Calculations on Ti$_3$ZrSr$_4$O$_{12}$ (Pmmm, #47) (pressurized to 2 GPa) with GGA-PBEsol yield a V/N of 12.3 Å^3/atom.

Calculations on GeTiCSn (Pmm2) (-1% biaxial strain in the (001) plane) with PET-OMAD-S (machine-learned potential) yield a V/N of 18.9 Å^3/atom.